DFT results

crystal  space group  method  density of states within about 0.2 eV of the Fermi level [states/eV per atom]
SnSi7C2  Cm  GFN1-xTB (tight binding)  0.062